Computed values

Ga2Pt2Ba [I4/mmm, no. 139] by GGA-PBEsol → density of states within about 0.2 eV of the Fermi level 0.550 states/eV per atom, Drude plasma energy (mean over directions) 5.397 eV, Drude plasma energy (in the basal plane) 6.023 eV, Drude plasma energy (along c) 3.850 eV, resistivity times mean free path, ρλ (mean over directions) 11.48 10⁻¹⁶ Ω m², resistivity times mean free path, ρλ (in the basal plane) 9.264 10⁻¹⁶ Ω m²
AgGe [Cmcm, no. 63] by GGA-PBEsol → density of states within about 0.2 eV of the Fermi level 0.343 states/eV per atom, Drude plasma energy (mean over directions) 7.264 eV, resistivity times mean free path, ρλ (mean over directions) 10.00 10⁻¹⁶ Ω m²
AlIn2Se2P2 [C2/m] by AM05 → density of states within about 0.2 eV of the Fermi level 0.419 states/eV per atom
SnCu2S3 [Imm2, no. 44], at 6 GPa by LDA+SOC → density of states within about 0.2 eV of the Fermi level 0.046 states/eV per atom
Au3B2 [R-3c, no. 167], cell parameters taken from Pt3B2 by M11-L → density of states within about 0.2 eV of the Fermi level 0.290 states/eV per atom
Si7C [P-4m2, no. 115] by PBEsol+D3(BJ) → density of states within about 0.2 eV of the Fermi level 0.050 states/eV per atom
Nb4GePN2 [P-6m2, no. 187] by HISS → density of states within about 0.2 eV of the Fermi level 0.388 states/eV per atom
HfZr2B6 [P6/mmm] by r2SCAN meta-GGA → density of states within about 0.2 eV of the Fermi level 0.095 states/eV per atom
NbTa2B6 [P6/mmm, no. 191] by SCAN → density of states within about 0.2 eV of the Fermi level 0.307 states/eV per atom
Zn4AuZr [P6/mmm, no. 191], under biaxial strain of +1.6% in the (11-20) plane by r²SCAN+SOC → density of states within about 0.2 eV of the Fermi level 0.395 states/eV per atom
CaZr2Pt3 [P4/mmm] by optB88-vdW → density of states within about 0.2 eV of the Fermi level 0.748 states/eV per atom
SnPd5As [P4/mmm, no. 123] by r2SCAN meta-GGA → density of states within about 0.2 eV of the Fermi level 0.483 states/eV per atom